Simulation summary

SrYCuSe3 [Cmcm] / r2SCAN meta-GGA / effective mass of electrons 0.63 m_e
AlGa$_{3}$O$_{10}$Si$_{2}$ [Pnn2] / r2SCAN meta-GGA / effective mass of electrons 0.39 m_e
Ge4TeSeS4 [P1] / DFT (PBEsol) / effective mass of electrons 0.82 m_e
AsCa$_{2}$NaO [P4/mmm] / DFT (PBEsol) / effective mass of electrons 0.21 m_e
As$_{3}$PS$_{6}$ [P2$_{1}$] / r2SCAN+D3(BJ) / effective mass of electrons 1.28 m_e
AsBInN [Amm2] / vdW-DF / effective mass of electrons 0.24 m_e
CdHgSe$_{4}$Zn$_{2}$ [P$\bar{4}$2m] / DFT (PBEsol) (remark: doubtful: the gap is so narrow that the bands may be inverted) / effective mass of electrons 0.03 m_e
Mg$_{5}$Se$_{2}$Te$_{3}$ [R3m] / MS1 / effective mass of electrons 0.24 m_e